Crystal & System & Theory & Shortest bond from adsorbate N to surface La [Å] & Shortest bond from adsorbate Ti to surface O [Å] & Largest adsorption-induced change in Ti-N bond length [Å] & Largest adsorption-induced change in C-N bond length [Å] \\
\hline
Ti(NMe2)4 adsorbed on bare hexagonal La2O3(0001) & coverage 0.83 per nm², intact & r2SCAN+rVV10 & 2.73 & 2.00 & 0.126 & 0.020 \\